Calculated properties

With r2SCAN-D4//ωB97X-D3(BJ), we obtain for O atom loss from gaseous CoO2 to form CoO (remark: not checked against measurements; a ground state's spin is unsure) a bond dissociation energy at 0 K of 3.87 eV. Calculations on the gas-phase dissociation ZnH(hmds) → ZnH + hmds (hmds: bis(trimethylsilyl)amido) with r2SCAN-D4//ωB97X-D3(BJ) (remark: not checked against measurements) yield a bond dissociation energy at 0 K of 3.84 eV. With PBE0-D3(BJ)//ωB97X-D3(BJ), we obtain for the gas-phase diatomic SbI dissociating to Sb + I (remark: not checked against measurements) a bond dissociation energy at 0 K of 2.19 eV. Calculations on the gas-phase dissociation SnI2 → SnI + I with r2SCAN-D4//ωB97X-D3(BJ) (remark: not checked against measurements) yield a bond dissociation energy at 0 K of 2.67 eV. Calculations on the gas-phase dissociation SnH2I2 → SnH2I + I with CCSD(T)//ωB97X-D3(BJ) (remark: not checked against measurements) yield a bond dissociation energy at 0 K of 2.62 eV. With B2GP-PLYP-D3(BJ)//ωB97X-D3(BJ), we obtain for the gas-phase dissociation WO(OH)2 → WO(OH) + OH (remark: not checked against measurements) a bond dissociation energy at 0 K of 5.41 eV. Calculations on bond scission in a free LaCl3(PH3) molecule to form LaCl3 and PH3 with B2GP-PLYP-D3(BJ)//ωB97X-D3(BJ) (remark: not checked against measurements) yield a bond dissociation energy at 0 K of 0.81 eV. With ωB97M-V//ωB97X-D3(BJ), we obtain for the gas-phase dissociation Zr(OEt)3 → Zr(OEt)2 + OEt (remark: not checked against measurements; a ground state's spin is unsure; spin-contaminated; a structure keeps a stray imaginary mode) a bond dissociation energy at 0 K of 5.08 eV. Calculations on the gas-phase dissociation GaMeEt → GaMe + C2H5 with r2SCAN-D4//ωB97X-D3(BJ) (remark: not checked against measurements) yield a bond dissociation energy at 0 K of 1.20 eV. Calculations on the gas-phase dissociation CoEt(CO)3 → Co(CO)3 + C2H5 with PBE0-D3(BJ)//ωB97X-D3(BJ) (remark: not checked against measurements; the double hybrid and the other functionals disagree) yield a bond dissociation energy at 0 K of 1.64 eV. Calculations on the gas-phase dissociation Pt(MeCp)Me2 → PtMe2 + MeCp with B2GP-PLYP-D3(BJ)//ωB97X-D3(BJ) (remark: not checked against measurements) yield a bond dissociation energy at 0 K of 2.41 eV. Calculations on C atom loss from gaseous HNC to form NH (parent molecule: hydrogen isocyanide) with B2GP-PLYP-D3(BJ)//ωB97X-D3(BJ) (remark: not checked against measurements) yield a bond dissociation energy at 0 K of 8.96 eV. Calculations on the gas-phase fragmentation of Si(OH) into atomic silicon and OH with CCSD(T)//ωB97X-D3(BJ) (remark: not checked against measurements) yield a bond dissociation energy at 0 K of 5.02 eV. Calculations on the gas-phase dissociation NiOBr → NiO + Br with PBE0-D3(BJ)//ωB97X-D3(BJ) (remark: not checked against measurements) yield a bond dissociation energy at 0 K of 3.12 eV. With B2GP-PLYP-D3(BJ)//ωB97X-D3(BJ), we obtain for the gas-phase dissociation IrCp(C2Me2)(CO) → Ir(C2Me2)(CO) + Cp (C2Me2: 2-butyne) (remark: not checked against measurements) a bond dissociation energy at 0 K of 4.06 eV. Calculations on H atom loss from gaseous CF3CH2 to form CF3CH (parent molecule: 2,2,2-trifluoroethyl radical) with PBE0-D3(BJ)//ωB97X-D3(BJ) (remark: not checked against measurements) yield a bond dissociation energy at 0 K of 4.69 eV. With B2GP-PLYP-D3(BJ)//ωB97X-D3(BJ), we obtain for the gas-phase dissociation Hguan → CH3CHNHC(N(CH3)2)NCH(CH3)2 + CH3 (parent molecule: N,N'-diisopropyl-N'',N''-dimethylguanidine) (remark: not checked against measurements) a bond dissociation energy at 0 K of 3.40 eV. With r2SCAN-D4//ωB97X-D3(BJ), we obtain for the gas-phase dissociation PtMe(cod) → PtMe + cod (cod: 1,5-cyclooctadiene) (remark: not checked against measurements) a bond dissociation energy at 0 K of 2.58 eV. With B2GP-PLYP-D3(BJ)//ωB97X-D3(BJ), we obtain for the gas-phase dissociation MoO(NMe2)2 → MoO(NMe2) + NMe2 (remark: not checked against measurements) a bond dissociation energy at 0 K of 3.50 eV. With B2GP-PLYP-D3(BJ)//ωB97X-D3(BJ), we obtain for Cl atom loss from gaseous SiOCl(OH) to form SiO(OH) (remark: not checked against measurements) a bond dissociation energy at 0 K of 4.42 eV. With CCSD(T)//ωB97X-D3(BJ), we obtain for the gas-phase dissociation GaH2(NHtBu) → GaH2 + NHtBu (remark: not checked against measurements) a bond dissociation energy at 0 K of 3.84 eV. Calculations on the gas-phase dissociation TaCl2(OMe) → TaCl(OMe) + Cl with CCSD(T)//ωB97X-D3(BJ) (remark: not checked against measurements; a ground state's spin is unsure) yield a bond dissociation energy at 0 K of 4.69 eV. With r2SCAN-D4//ωB97X-D3(BJ), we obtain for the gas-phase dissociation Hf(NEtMe)2 → Hf(NEtMe) + NEtMe (remark: not checked against measurements) a bond dissociation energy at 0 K of 3.54 eV. Calculations on the gas-phase dissociation MgF(OH) → Mg(OH) + F with ωB97M-V//ωB97X-D3(BJ) (remark: not checked against measurements) yield a bond dissociation energy at 0 K of 6.07 eV.